Calculated properties

optB88-vdW predicts that the (110) surface of Ir2ZnAl (Fm-3m) (6.3 Å film) (remark: doubtful) has a density of states within about 0.2 eV of the Fermi level of 0.687 states/eV per atom.
HSE06 hybrid DFT gives a (1 0 1) slab of Mg<sub>2</sub>Pd (I4/mcm, #140) (8.4 Å thick film) a density of states within about 0.2 eV of the Fermi level of 0.302 states/eV per atom.
DFT (PBEsol) predicts that a (1 1 0) slab of MgTb (Pm-3m, #221) (8.0 Å thick film) has a density of states within about 0.2 eV of the Fermi level of 4.328 states/eV per atom, a spin polarisation near the Fermi level of -73.79 % and a largest spin moment on one atom of 5.910 μB.
r2SCAN+rVV10 predicts that a sheet of Hf3Se2 (I4/mmm) (3 layers) has a density of states within about 0.2 eV of the Fermi level of 0.288 states/eV per atom.
DFT (PBEsol) predicts that a (010) film of Zr3Pt3ZnAl2 (about 12 Å thick ({10-10} on the underlying hexagonal axes), with Pd for the outermost Pt) has a density of states within about 0.2 eV of the Fermi level of 0.761 states/eV per atom.
HSE06 hybrid DFT predicts that a (1 0 0) slab of LaPd<sub>7</sub>As<sub>2</sub> (I4/mmm, #139) (8.3 Å thick film) has a density of states within about 0.2 eV of the Fermi level of 0.309 states/eV per atom.
r2SCAN+D3(BJ) gives a (1 1 0) slab of Sr<sub>3</sub>Bi<sub>2</sub>O (Cmcm, #63) (3.8 Å thick film) a density of states within about 0.2 eV of the Fermi level of 1.113 states/eV per atom.
DFT (PBEsol) gives Zr<sub>5</sub>C<sub>4</sub> (R-3m, #166) a density of states within about 0.2 eV of the Fermi level of 0.413 states/eV per atom, a shear modulus (Hill average) of 40.51 GPa, a Young's modulus (Hill average) of 112.9 GPa, an elastic constant C11 of 364.9 GPa, an elastic constant C12 of 110.9 GPa and an elastic constant C13 of 87.92 GPa.
r2SCAN meta-GGA gives a (0 1 0) slab of Ba<sub>2</sub>ZnAl<sub>2</sub> (Immm, #71) (13.7 Å thick film) a density of states within about 0.2 eV of the Fermi level of 0.749 states/eV per atom.
DFT (PBEsol) gives the (010) surface of Sc6As2S (C2/m) (5.6 Å film) a density of states within about 0.2 eV of the Fermi level of 1.239 states/eV per atom.
DFT (PBEsol) predicts that the (11-20) surface of AgCuAl4 (P3m1) (8.5 Å film) (remark: doubtful) has a density of states within about 0.2 eV of the Fermi level of 0.319 states/eV per atom.
r2SCAN meta-GGA gives a (10-11)-cut slab of Cr<sub>2</sub>Pd<sub>2</sub>C (film thickness ~7 Å, plane indexed on the ordered lattice) a density of states within about 0.2 eV of the Fermi level of 0.771 states/eV per atom, a spin polarisation near the Fermi level of 50.79 % and a largest spin moment on one atom of 2.842 μB.
DFT (PBEsol) predicts that a (11-20) slab of CaScB<sub>4</sub> (P6/mmm, #191) (6.3 Å thick film) has a density of states within about 0.2 eV of the Fermi level of 0.286 states/eV per atom.
DFT (PBEsol) predicts that the (110) surface of Ta5W3 (P4/mmm) (9.1 Å film) has a density of states within about 0.2 eV of the Fermi level of 0.914 states/eV per atom.
r2SCAN meta-GGA predicts that a (1 0 0) slab of ordered Ba<sub>0.5</sub>Ca<sub>0.5</sub> (P4/nmm, #129) (9.3 Å thick film) has a density of states within about 0.2 eV of the Fermi level of 1.389 states/eV per atom.
r2SCAN meta-GGA predicts that BaIr2Sn2 (I4/mmm) has a density of states within about 0.2 eV of the Fermi level of 0.287 states/eV per atom.